Calculated properties

Compound, Space group, Case, Functional, Bulk modulus [GPa]
CoZnOSe, "P3m1, trigonal", -, CHGNet 0.3.0 (machine-learned potential), 65
BaCaZr2O6, "P4/mmm, tetragonal", in the BaSrZr2O6 lattice, PET-OMat-S+D3(BJ) (machine-learned potential), 148
NaAlTe2, I4/mcm, -, PBEsol, 26
AuGaAsCl, "I212121, orthorhombic", -, PBE, 30